## Cmcm KCuO2(010) on R-3m Sb2Te2Se(0001)
r2SCAN+rVV10 results
ideal work of separation: 0.169 J m-2
minimum distance across the interface d_min: 3.48 angstrom
interface dipole potential step ΔV: -1.31 eV

## VH2(110) (Fm-3m)/SrS(100) (Fm-3m) interface, coincidence cell 2
r2SCAN+rVV10 results
remark: this method failed a lab check: work of separation
ideal work of separation: 1.46 J m-2

## Fm-3m NaCl(100) on Cmcm La3TaO7(100)
r2SCAN+rVV10 results
ideal work of separation: 0.833 J m-2
minimum distance across the interface d_min: 2.21 angstrom
interface dipole potential step ΔV: 2.69 eV

## Fd-3m Mg2GeO4(110) on Fd-3m MgAl2O4(110)
r2SCAN+rVV10 results
ideal work of separation: 4.60 J m-2
minimum distance across the interface d_min: 1.76 angstrom
interface dipole potential step ΔV: 0.423 eV

## Fm-3m Pt(100) on Im-3m W(100), fit 2
r2SCAN+rVV10 results
ideal work of separation: 5.90 J m-2
minimum distance across the interface d_min: 2.46 angstrom
Φ(Pt) − Φ(W): 1.36 eV

## VRh3(110) (Pm-3m)/AlGaN2(100) (Pmc21) [wurtzite (11-20)] interface, coincidence cell 3
r2SCAN+rVV10 results
remark: this method failed a lab check: work of separation
ideal work of separation: 2.89 J m-2

## R-3m RbLuO2(10-14) on I-42d CuAlS2(110)
r2SCAN+rVV10 results
ideal work of separation: 0.895 J m-2
minimum distance across the interface d_min: 1.73 angstrom
interface dipole potential step ΔV: -2.16 eV

## InBr(010) (Cmcm)/BaHBr(001) (P4/nmm) interface
r2SCAN+rVV10 results
ideal work of separation: 0.289 J m-2
minimum distance across the interface d_min: 3.01 angstrom
interface dipole potential step ΔV: -0.342 eV

## Fm-3m SnF3(100) on F-43m ScPdSb(100)
r2SCAN+rVV10 results
ideal work of separation: 0.860 J m-2
minimum distance across the interface d_min: 2.05 angstrom
interface dipole potential step ΔV: 1.03 eV

## BaF2(110) (Fm-3m)/RbYS2(10-14) (R-3m) interface
r2SCAN+rVV10 results
ideal work of separation: 0.731 J m-2
minimum distance across the interface d_min: 2.21 angstrom
interface dipole potential step ΔV: -1.56 eV

## Ag3AsS4(110) (Pmn21)/TiS3(001) (P21/m) interface
r2SCAN+rVV10 results
ideal work of separation: 0.291 J m-2
minimum distance across the interface d_min: 3.00 angstrom
interface dipole potential step ΔV: 0.284 eV

## LiI(100) (Fm-3m)/GaBO3(10-11) (R-3c) interface
r2SCAN+rVV10 results
ideal work of separation: 0.605 J m-2
minimum distance across the interface d_min: 1.87 angstrom
interface dipole potential step ΔV: 0.442 eV

## Ir(100) (Fm-3m)/NiSi(001) (Pnma) interface
r2SCAN+rVV10 results
ideal work of separation: 5.13 J m-2
minimum distance across the interface d_min: 2.30 angstrom
Φ(Ir) − Φ(NiSi): 1.11 eV

## ZnO(11-20) (P63mc)/Bi2Al4O9(010) (Pbam) interface
r2SCAN+rVV10 results
ideal work of separation: 0.662 J m-2
minimum distance across the interface d_min: 2.00 angstrom
interface dipole potential step ΔV: 0.718 eV

## MgO2H2(0001) (P-3m1)/Si(100) (Fd-3m) interface
r2SCAN+rVV10 results
ideal work of separation: 0.261 J m-2
minimum distance across the interface d_min: 2.50 angstrom
interface dipole potential step ΔV: -0.555 eV

## I-42m Cu2CdGeSe4(001) on Pm-3m ScF3(100)
r2SCAN+rVV10 results
ideal work of separation: 0.374 J m-2
minimum distance across the interface d_min: 2.29 angstrom
interface dipole potential step ΔV: -0.191 eV

## GaSb(110) (F-43m)/NaScO2(10-14) (R-3m) interface
r2SCAN+rVV10 results
ideal work of separation: 0.356 J m-2
minimum distance across the interface d_min: 1.93 angstrom
interface dipole potential step ΔV: 1.37 eV

## GaSe(0001) (P-6m2)/MgSe(100) (Fm-3m) interface
r2SCAN+rVV10 results
ideal work of separation: 0.238 J m-2
minimum distance across the interface d_min: 3.61 angstrom
interface dipole potential step ΔV: -0.0454 eV

## IrO2(100) (P42/mnm)/Mo3B2(110) (P4/mbm) interface, coincidence cell 3
r2SCAN+rVV10 results
ideal work of separation: 5.09 J m-2
minimum distance across the interface d_min: 1.93 angstrom
Φ(IrO2) − Φ(Mo3B2): 1.27 eV

## RuAl(110) on W2C(111) (ζ-Fe2N structure)
r2SCAN+rVV10 results
ideal work of separation: 3.67 J m-2
work of adhesion (capped at twice the metal surface energy): 3.67 J m-2
contact angle: 68.9 degrees
interfacial distance: 1.79 angstrom

## KCl(110) (Fm-3m)/RbLaO2(10-14) (R-3m) interface, coincidence cell 2
r2SCAN+rVV10 results
ideal work of separation: 0.367 J m-2
minimum distance across the interface d_min: 2.70 angstrom
interface dipole potential step ΔV: 0.666 eV

## InSe(0001) (P63/mmc)/La2O3(01-11) (P-3m1) interface, coincidence cell 2
r2SCAN+rVV10 results
ideal work of separation: 0.358 J m-2
minimum distance across the interface d_min: 3.07 angstrom
interface dipole potential step ΔV: 0.303 eV

## MgCl2(0001) (P-3m1)/ZnTe(110) (F-43m) interface
r2SCAN+rVV10 results
ideal work of separation: 0.137 J m-2
minimum distance across the interface d_min: 3.65 angstrom
interface dipole potential step ΔV: -0.0473 eV

## P4/nmm HfSiS(001) on F-43m BeS(110), fit 2
r2SCAN+rVV10 results
remark: this method failed a lab check: work of separation
ideal work of separation: 0.230 J m-2